Calculated properties

Within r2SCAN+rVV10, tetragonal BiOI [P4/nmm] is found to have a K0 of 37 GPa. tetragonal CaYNi₄Si₄ [P4mm] was studied in r²SCAN, where its K0 equals 133 GPa. Within PBEsol, orthorhombic MgRhAl [Imm2] is found to have a K0 of 99 GPa. Within r2SCAN+rVV10, monoclinic Hf₂TeSe₃ [C2/m] is found to have a K0 of 32 GPa. Within r²SCAN, cubic Co₁₀GaB₃ [Fm3̄m] is found to have a K0 of 228 GPa. trigonal PdTeS [P3m1] was studied in r2SCAN+rVV10, where its K0 equals 73 GPa. Pt3Ge2 [Pnma] was studied in LDA, where its K0 equals 205 GPa. Lu4Sc2Hf4C8Bi [P2/m] was studied in r²SCAN, where its K0 equals 113 GPa.